First-principles data

| crystal | case | theory | remark | result |
|---|---|---|---|---|
| α-cristobalite SiO2(101) surface with 4.9 single silanols/nm² | etch step (*O)2GeF2 + HF(g) + H2O(g) → (*O)GeF3 + *OH + H2O(g) (HF breaking the Ge-O back bond, with H2O as the proton's relay; once the site has reacted with 1 HF; Ge in place of the reacting Si atom), computational cell spanning 1.63 nm² in the surface plane | RPBE//r2SCAN+rVV10 | not checked against measurements | pre-reaction coadsorption energy of the two molecules (negative values indicate binding) -0.82 eV; ΔE_rxn with reactants and products at infinite separation -0.27 eV; adsorbed product complex energy with respect to the isolated reactants -0.48 eV; desorption energy E_des of the volatile product 0.21 eV |
| fluorinated monoclinic HfO2(001), with 7.6 bridging F per nm² | surface Hf atom (bonded to 4 O, 2 F and H; 1.1 Å below the adsorbate-free surface's top heavy atom) beside intact adsorbed B2H6, coverage 0.95 per nm² | PBEsol ΔSCF on r2SCAN+rVV10 geometries | its lab check passed, but had no case like this; one of several forms of this termination; the surface is metastable, as it has a lower form; at best metastable, as a reacted form is lower; less sure for a transition metal in a compound | Hf 4f7/2 core-level shift with respect to the substrate line 0.16 eV |